First-principles data

Calculations on W-site Nb (next to 8 W) in Ta₄W₅ (space group I4/mmm) (site fraction 1/15) with PBEsol yield a substitution energy E_sub of 0.07 eV.

Calculations on a (001) slab of Ta₂WMo₈ (space group C2/m) (20.5 Å thick) with PBEsol yield a density of states N(E) averaged over approximately EF ± 0.2 eV of 0.692 states/eV per atom.

Calculations on a (10-10) slab of PdSn (space group P6₃/mmc) (3.5 Å thick) with r2SCAN+rVV10 yield a WF of 4.54 eV.

With HISS, we obtain for a (001) slab of Tl₂RuCl₂Br₄ (space group C2/m) (11.7 Å thick) an ionization energy of 7.09 eV.

Calculations on La-site Zr (site 1 of 2) in CaLa₅S₈ (space group I-4) (site fraction 1/10) with PBEsol yield a substitution energy E_sub of 2.12 eV.

Calculations on Zn substituting for Cu in RbCu4Se3 (space group P4/mmm) (1 in 16) with r²SCAN yield a density of states N(E) averaged over approximately EF ± 0.4 eV of 0.406 states/eV per atom.

With HSE06, we obtain for In₅Ga₃As₈ (space group R3) a calculated occupied-unoccupied gap of 0.049 eV.

Calculations on Te-site I (site 2 of 3) in Sc₃SiTe₂ (space group C2/m) (site fraction 1/12) with r²SCAN yield a lattice parameter a of 7.019 Å, a lattice constant b of 12.19 Å, a cell parameter along the c axis of 7.145 Å, a mean distance between the dopant and its 6 nearest neighbours of 3.111 Å and a relative change in volume per atom of 0.517 %.

With r2SCAN+D3(BJ), we obtain for a neutral S-on-Se antisite defect (site 3 of 4) in In₅Ga₃Se₄S₄ (space group P1) (supercell size: 32 atoms, reference: pure elements) a defect formation energy of -0.27 eV.

Calculations on In₄GaAl₃Sb₈ (space group Cm) with PBEsol yield a compression modulus of 48 GPa.

With vdW-DF2, we obtain for a neutral Al vacancy (13-fold site) in TiCo₂Al₅ (space group I4/mmm) (supercell size: 32 atoms) a density of states N(E) averaged over approximately EF ± 0.4 eV of 0.593 states/eV per atom.

With r2SCAN+D4, we obtain for a neutral S vacancy (site 1 of 3) in Zn₄S₃Te (space group R3m) (supercell size: 32 atoms, reference: pure elements) a defect formation energy of 4.28 eV.

Calculations on a neutral Zr-on-Ir antisite defect (site 1 of 2) in ZrTaIr₆ (space group P4/mmm) (supercell size: 32 atoms) with MS0 yield a density of states N(E) averaged over approximately EF ± 0.4 eV of 0.541 states/eV per atom.

With PBEsol, we obtain for CoPdNi₄ (space group C2/m) a magnetization M of 0.77 Bohr magnetons per atom.

With PBEsol, we obtain for PtPd₂Ni₄ (space group R3m) a density of states N(E) averaged over approximately EF ± 0.4 eV of 1.463 states/eV per atom, a spin polarisation of the electronic states near the Fermi level of -59.92 % and a maximum site-projected spin moment of 0.820 μ_B.

With SevenNet-l3i5 (machine-learned potential), we obtain for Ru₃Ir₂Ni (space group P3m1) a compression modulus of 270 GPa.